Simulation summary

r2SCAN+U, scaled to measurement predicts that Mg2(BO3)F (Pnma) has a Mn²⁺ luminescence energy from r2SCAN+U of 1.79 eV.